Computed values

We ran HSE06 on Zn2SSe in Pmn21 and found that its theoretical smallest direct gap is 2.758 eV.
When ZnLu2BaSe5 in I4/mcm, no. 140 is calculated with HSE06, the theoretical smallest direct gap is 1.427 eV.
When TaRb2FrO4 in I-42m, no. 121 (fixed FrK2TaO4 cell) is calculated with HISS, the theoretical smallest direct gap is 5.827 eV.
When ordered BeHg0.5Zn0.5Se2 in Cm, no. 8 (shear strain of +5.4% between the [100] and [010] directions) is calculated with EV93, the theoretical smallest direct gap is 1.625 eV.